Computed values

Compound; Symmetry; System; Functional; ΔE_sub [eV]
ordered WS₁.₇₅Se₀.₂₅; P3m1, no. 156; iodine-for-sulfur substitution (site 1 of 7), 1 of 28 replaced; MACE-MPA-0+D3(BJ) (machine-learned potential); 1.67